Calculated properties

| Compound | Space group | Method | net magnetic moment μ [Bohr magnetons per atom] |
|---|---|---|---|
| CsTlI4 | I-4 | r2SCAN | 0.0 |
| CuSb2Te2I | P-3m1 | r2SCAN | 0.0 |